Computed values

RuO<sub>4</sub>/Si(100)-(2×1)-Cl (one Cl bonded to each dimer atom), coverage 0.85 per nm², intact / RPA@PBEsol//r2SCAN+rVV10 (remark: not checked against measurements; at best metastable, as a reacted form is lower in r2SCAN+rVV10; a bond of the surface opens) / adsorption energy E<sub>ads</sub> (negative = exothermic): -1.95 eV